First-principles data

amorphous form of InGaZnO4, O atom (bonded to 1 In, 1 Ga and 2 Zn; 3.23 Å from the defect) at interstitial H (charge -1; as a hydroxyl; nearest metals Zn at 2.3 Å, In at 2.4 Å, Zn at 2.4 Å, Zn at 2.5 Å and Zn at 2.8 Å)
functional: LAK on r2SCAN geometries
remark: such values missed their lab check; a learned potential made the glass; it may ionize in a larger cell; metals trap two of the electrons, and in HSE06 such forms are almost never as stable as charge +1; includes a lasting rearrangement of the glass
¹⁷O quadrupolar coupling constant C_Q: 2.57 MHz

amorphous In-Ga-Zn oxide (In:Ga:Zn = 1:1:2), O atom (bonded to 2 In and 1 Ga; 2.47 Å from the defect) at an O vacancy (charge 0; the missing O was bonded to 1 In and 2 Ga; nearest metals Ga at 1.5 Å, Ga at 1.6 Å, In at 2.3 Å, Zn at 3.1 Å and Ga at 3.4 Å)
functional: LAK on r2SCAN geometries
remark: such values missed their lab check; a learned potential made the glass; the sign means little, as η is near 1
¹⁷O quadrupolar coupling constant C_Q: 4.87 MHz

amorphous oxide with a metal composition of In:Ga:Zn = 2:1:1, O atom (bonded to 1 In, 1 Ga and 2 Zn at 1.83 to 2.22 Å), defect-free, quenched sample 7
functional: LAK on r2SCAN geometries
remark: such values missed their lab check; a learned potential made the glass
¹⁷O quadrupolar coupling constant C_Q: 1.91 MHz

amorphous form of In2O3, O atom (bonded to 3 In at 2.04 to 2.09 Å), defect-free, quenched sample 1
functional: r2SCAN
remark: such values missed their lab check; a learned potential made the glass
¹⁷O quadrupolar coupling constant C_Q: 3.66 MHz
EFG asymmetry parameter η: 0.49

amorphous oxide with a metal composition of In:Ga:Zn = 10:1:1, O atom (bonded to 3 In; 3.56 Å from the defect) at an O vacancy holding one H (charge +1; as H on metal; the missing O was bonded to 2 In and 1 Ga; nearest metals Ga at 2.0 Å, In at 2.4 Å, In at 2.7 Å, In at 3.1 Å and In at 3.3 Å)
functional: LAK on r2SCAN geometries
remark: such values missed their lab check; a learned potential made the glass
¹⁷O quadrupolar coupling constant C_Q: 4.29 MHz

amorphous oxide with a metal composition of In:Ga:Zn = 3:2:1, O atom (bonded to 4 In at 2.06 to 2.54 Å), defect-free, quenched sample 2
functional: LAK on r2SCAN geometries
remark: such values missed their lab check; a learned potential made the glass
¹⁷O quadrupolar coupling constant C_Q: 2.28 MHz

amorphous ternary oxide containing indium and gallium in a mole ratio of 1 to 1, O atom (bonded to 3 In and 1 Ga at 1.87 to 2.30 Å), defect-free, quenched sample 1
functional: LAK on r2SCAN geometries
remark: such values missed their lab check; a learned potential made the glass
¹⁷O quadrupolar coupling constant C_Q: -1.68 MHz

amorphous form of Ga2O3, O atom (bonded to 3 Ga; 3.15 Å from the defect) at an O vacancy (charge 0; the missing O was bonded to 3 Ga; nearest metals Ga at 1.7 Å, Ga at 1.9 Å, Ga at 3.1 Å, Ga at 3.2 Å and Ga at 3.7 Å)
functional: HSE06 on r2SCAN geometries
remark: such values missed their lab check; a learned potential made the glass; includes a lasting rearrangement of the glass
¹⁷O quadrupolar coupling constant C_Q: 6.61 MHz

amorphous In-Ga-Zn oxide (In:Ga:Zn = 2:2:1), O atom (bonded to 2 In, 1 Ga and 1 Zn at 1.90 to 2.19 Å), defect-free, quenched sample 5
functional: r2SCAN with semicore states
remark: such values missed their lab check; a learned potential made the glass
¹⁷O quadrupolar coupling constant C_Q: 1.78 MHz

amorphous In-Zn oxide (In:Zn = 1:3), O atom (bonded to 4 Zn; 3.64 Å from the defect) at interstitial H (charge -1; as a hydroxyl; nearest metals Zn at 2.2 Å, Zn at 2.4 Å, Zn at 2.4 Å, In at 2.6 Å and Zn at 2.7 Å)
functional: HSE06 on r2SCAN geometries
remark: such values missed their lab check; a learned potential made the glass; it may ionize in a larger cell; metals trap two of the electrons, and in HSE06 such forms are almost never as stable as charge +1; includes a lasting rearrangement of the glass
¹⁷O quadrupolar coupling constant C_Q: -1.84 MHz

amorphous oxide with a metal composition of In:Ga:Zn = 4:1:1, O atom (bonded to 3 In; 2.77 Å from the defect) at an O vacancy holding one H (charge -1; as H on metal; the missing O was bonded to 3 In and 1 Zn; nearest metals Ga at 1.7 Å, In at 1.7 Å, In at 2.5 Å, In at 2.9 Å and Zn at 3.2 Å)
functional: HSE06 on r2SCAN geometries
remark: such values missed their lab check; a learned potential made the glass; metals trap two of the electrons, and in HSE06 such forms are almost never as stable as charge +1; the sign means little, as η is near 1
¹⁷O quadrupolar coupling constant C_Q: 3.36 MHz

amorphous oxide with a metal composition of In:Ga:Zn = 1:3:2, O atom (bonded to 1 In and 2 Ga at 1.84 to 2.12 Å), defect-free, quenched sample 2
functional: r2SCAN with semicore states
remark: such values missed their lab check; a learned potential made the glass
¹⁷O quadrupolar coupling constant C_Q: 5.66 MHz

amorphous oxide with a metal composition of In:Ga:Zn = 4:2:3, O atom (bonded to 2 In, 1 Ga and 1 Zn; 3.24 Å from the defect) at an O vacancy holding one H (charge +1; as H on metal; the missing O was bonded to 1 In, 1 Ga and 2 Zn; nearest metals Zn at 1.9 Å, Zn at 2.0 Å, Ga at 2.9 Å, Ga at 3.0 Å and In at 3.7 Å)
functional: r2SCAN
remark: such values missed their lab check; a learned potential made the glass; includes a lasting rearrangement of the glass
¹⁷O quadrupolar coupling constant C_Q: -3.19 MHz
EFG asymmetry parameter η: 0.56

amorphous oxide with a metal composition of In:Ga:Zn = 1:3:6, O atom (bonded to 1 Ga and 2 Zn at 1.80 to 2.13 Å), defect-free, quenched sample 2
functional: LAK on r2SCAN geometries
remark: such values missed their lab check; a learned potential made the glass
¹⁷O quadrupolar coupling constant C_Q: 3.48 MHz

amorphous oxide with a metal composition of In:Ga:Zn = 5:1:3, O atom (bonded to 2 In and 2 Zn; to 3 In and 2 Zn without the defect; 2.65 Å from the defect) at an O vacancy (charge 0; the missing O was bonded to 3 In; nearest metals In at 2.0 Å, Zn at 2.2 Å, In at 2.4 Å, In at 2.5 Å and In at 2.9 Å)
functional: HSE06 on r2SCAN geometries
remark: such values missed their lab check; a learned potential made the glass; the structure isn't a minimum in HSE06; it may ionize in a larger cell; the sign means little, as η is near 1
¹⁷O quadrupolar coupling constant C_Q: 1.58 MHz

amorphous In-Ga-Zn oxide (In:Ga:Zn = 2:1:2), O atom (bonded to 2 In and 2 Zn; 3.56 Å from the defect) at interstitial H (charge -1; as a hydroxyl; nearest metals Zn at 2.6 Å, In at 2.7 Å, In at 2.7 Å, Zn at 2.9 Å and In at 2.9 Å)
functional: LAK on r2SCAN geometries
remark: such values missed their lab check; a learned potential made the glass; it may ionize in a larger cell; metals trap two of the electrons, and in HSE06 such forms are almost never as stable as charge +1; the sign means little, as η is near 1
¹⁷O quadrupolar coupling constant C_Q: 1.67 MHz

amorphous oxide with a metal composition of In:Ga:Zn = 5:1:6, O atom (bonded to 2 In and 2 Zn; 3.12 Å from the defect) at an O vacancy (charge +2; the missing O was bonded to 1 In and 3 Zn; nearest metals Zn at 1.8 Å, Zn at 2.4 Å, Zn at 2.5 Å, Zn at 2.9 Å and In at 3.2 Å)
functional: r2SCAN
remark: such values missed their lab check; a learned potential made the glass
¹⁷O quadrupolar coupling constant C_Q: -2.06 MHz
EFG asymmetry parameter η: 0.21

amorphous oxide with a metal composition of In:Ga:Zn = 3:1:1, O atom (bonded to 3 In and 1 Zn; 3.33 Å from the defect) at an O vacancy (charge 0; the missing O was bonded to 2 In and 2 Zn; nearest metals In at 1.8 Å, Zn at 2.0 Å, Zn at 2.1 Å, In at 2.4 Å and Zn at 3.2 Å)
functional: r2SCAN
remark: such values missed their lab check; a learned potential made the glass
¹⁷O quadrupolar coupling constant C_Q: 2.23 MHz
EFG asymmetry parameter η: 0.12

amorphous In-Zn oxide (In:Zn = 2:1), O atom (bonded to 2 In and 2 Zn; 2.89 Å from the defect) at interstitial H (charge +1; as a hydroxyl; nearest metals Zn at 2.7 Å, In at 2.7 Å, In at 2.9 Å, Zn at 3.0 Å and In at 3.2 Å)
functional: HSE06 on r2SCAN geometries
remark: such values missed their lab check; a learned potential made the glass
¹⁷O quadrupolar coupling constant C_Q: -1.24 MHz

amorphous In-Ga-Zn oxide (In:Ga:Zn = 2:1:3), O atom (bonded to 2 In and 1 Zn; 2.46 Å from the defect) at an O vacancy holding two H (charge +2; as one H on metal and a hydroxyl; the missing O was bonded to 1 In and 3 Zn; nearest metals Zn at 1.7 Å, Zn at 2.2 Å, Zn at 2.2 Å, In at 2.5 Å and Zn at 3.0 Å)
functional: HSE06 on r2SCAN geometries
remark: such values missed their lab check; a learned potential made the glass
¹⁷O quadrupolar coupling constant C_Q: 5.67 MHz

amorphous ternary oxide containing indium and gallium in a mole ratio of 2 to 1, O atom (bonded to 4 In at 2.07 to 2.28 Å), defect-free, quenched sample 2
functional: LAK on r2SCAN geometries
remark: such values missed their lab check; a learned potential made the glass
¹⁷O quadrupolar coupling constant C_Q: -1.57 MHz

amorphous In-Ga-Zn oxide (In:Ga:Zn = 1:1:4), O atom (bonded to 1 In, 1 Ga and 2 Zn; 2.87 Å from the defect) at interstitial H (charge -1; as H on metal; nearest metals Ga at 1.5 Å, Ga at 2.3 Å, Zn at 2.5 Å, Zn at 3.0 Å and Ga at 3.1 Å)
functional: HSE06 on r2SCAN geometries
remark: such values missed their lab check; a learned potential made the glass; usually not the lowest form at this charge; the sign means little, as η is near 1
¹⁷O quadrupolar coupling constant C_Q: -2.10 MHz

amorphous ternary oxide containing gallium and zinc in a mole ratio of 1 to 2, O atom (bonded to 4 Zn; 2.80 Å from the defect) at interstitial H (charge +1; as a hydroxyl; nearest metals Zn at 2.5 Å, Zn at 2.5 Å, Zn at 2.5 Å, Zn at 2.9 Å and Ga at 2.9 Å)
functional: LAK on r2SCAN geometries
remark: such values missed their lab check; a learned potential made the glass
¹⁷O quadrupolar coupling constant C_Q: -2.32 MHz

amorphous ternary oxide containing indium and gallium in a mole ratio of 3 to 1, O atom (bonded to 3 In and 1 Ga; 3.91 Å from the defect) at an O vacancy (charge +2; the missing O was bonded to 4 In; nearest metals In at 2.3 Å, In at 2.3 Å, In at 2.5 Å, In at 3.0 Å and In at 3.2 Å)
functional: r2SCAN
remark: such values missed their lab check; a learned potential made the glass; includes a lasting rearrangement of the glass
¹⁷O quadrupolar coupling constant C_Q: 2.39 MHz
EFG asymmetry parameter η: 0.63

amorphous ternary oxide containing indium and gallium in a mole ratio of 1 to 5, O atom (bonded to 3 Ga; 3.22 Å from the defect) at an O vacancy holding one H (charge -1; as H on metal; the missing O was bonded to 1 In and 3 Ga; nearest metals Ga at 1.5 Å, Ga at 2.1 Å, Ga at 2.1 Å, In at 2.3 Å and In at 3.5 Å)
functional: LAK on r2SCAN geometries
remark: such values missed their lab check; a learned potential made the glass; metals trap two of the electrons, and in HSE06 such forms are almost never as stable as charge +1
¹⁷O quadrupolar coupling constant C_Q: 5.25 MHz